First-principles data

LAK on r2SCAN geometries gives an O atom (bonded to 1 In and 2 Zn; to 1 In and 3 Zn without the defect; 2.97 Å from the defect) at interstitial H (charge -1; as H on metal; nearest metals Zn at 1.6 Å, Zn at 1.7 Å, Zn at 2.0 Å, Zn at 2.6 Å and Zn at 3.4 Å) in amorphous In-Zn mixed oxide with a molar In-to-Zn ratio of 1:3 (remark: such values missed their lab check; a learned potential made the glass; usually not the lowest form at this charge; the sign means little, as η is near 1) a C_Q(¹⁷O) of -2.31 MHz.